Simulation summary

MoS2, sheet, +1.5% uniaxial strain in its plane, at right angles to a shortest lattice vector by hybrid DFT (HSE06) → ionisation energy 6.4 eV
SnSSe, sheet by rSCAN (remark: doubtful) → ionisation energy 6.3 eV
InS, ultrathin sheet, in-plane uniaxial ε = +1.6%, ⊥ shortest lattice translation by DFT-LDA → ionisation energy 6.5 eV
InB<sub>2</sub>N<sub>3</sub>, ultrathin sheet, in-plane uniaxial ε = +1.5%, ⊥ shortest lattice translation by hybrid DFT (HSE06) → ionisation energy 5.9 eV
MoSSe, ultrathin sheet, biaxially strained in plane by +6% by HSE06@PBE (remark: doubtful) → ionisation energy 5.3 eV
Bi<sub>2</sub>S<sub>3</sub>, ultrathin sheet, biaxially strained in plane by +1% by DFT (PBEsol) → ionisation energy 6.4 eV
GeYSbSe<sub>4</sub>, ultrathin sheet, cell parameters taken from GeBiSbSe<sub>4</sub> by rev-vdW-DF2 → ionisation energy 6.1 eV
ZnGeBr<sub>6</sub>, ultrathin sheet by HSE06@PBE → ionisation energy 7.7 eV